Q: What does r2SCAN give for orthorhombic MnIr6Al5 (100) (Cmmm) (terminated by MnIr6Al5 over MnIr6Al5)?
A: The vacuum work function is 5.05 eV.

Q: What does r2SCAN give for a (100)-oriented surface of milotaite (PdSbSe) (terminated by SbSe over 2 Pd)?
A: The vacuum work function is 4.89 eV.

Q: What does r2SCAN give for tetragonal LaFe2P2 (103) (I4/mmm) (terminated by Fe over P)?
A: The vacuum work function is 3.71 eV.

Task: estimate the r2SCAN result for orthorhombic Sr2Pd2Ge (100) (Fdd2) (terminated by half a plane of Ge over SrPd, SrPd, Ge and SrPd).
Answer: vacuum work function 2.97 eV

Task: estimate the r2SCAN result for rhombohedral Ti3Ni4Zn (01-12) (R-3m) (terminated by Ni over TiZn).
Answer: vacuum work function 3.66 eV

Task: estimate the r2SCAN result for the (010) surface of Mo4O11 (Pnma) (ending in half a plane of O over Mo4O4).
Answer: vacuum work function 5.97 eV

Q: What does r2SCAN give for tetragonal Zr2FeNiIr2Al2 (101) (P-4m2) (terminated by half a plane of FeNi over 2 Al)?
A: The vacuum work function is 4.30 eV.

Q: What does r2SCAN give for the (100) surface of Zr3Al2O (P4132) (ending in Zr over Al)?
A: The vacuum work function is 3.47 eV.

Q: What does r2SCAN give for the (0001) surface of Ni2Ge (P63/mmc) (ending in half a plane of Ni over NiGe)?
A: The vacuum work function is 4.44 eV.

Q: What does r2SCAN give for monoclinic Ag2NiRhO4 (001) (P2/m) (terminated by 2 O over NiRh)?
A: The vacuum work function is 7.37 eV.

Q: What does r2SCAN give for hexagonal Zr3Al3C5 (10-11) (P63/mmc) (terminated by C over Zr)?
A: The vacuum work function is 3.70 eV.

Q: What does r2SCAN give for epsilon-Au3In (010) (terminated by half a plane of AuIn over 2 Au)?
A: The vacuum work function is 4.66 eV.

Q: What does r2SCAN give for orthorhombic Gd3Ir (010) (Pnma) (terminated by Gd over GdIr)?
A: The vacuum work function is 2.70 eV.

Q: What does r2SCAN give for cubic Laves phase EuRh2 (311) (terminated by Eu over 3 Rh)?
A: The vacuum work function is 3.19 eV.

Task: estimate the r2SCAN result for orthorhombic TiRhSi (100) (Pnma) (terminated by Ti over Rh).
Answer: vacuum work function 3.35 eV

Q: What does r2SCAN give for orthorhombic V3SiC (001) (Cmcm) (terminated by VSi over V)?
A: The vacuum work function is 4.23 eV.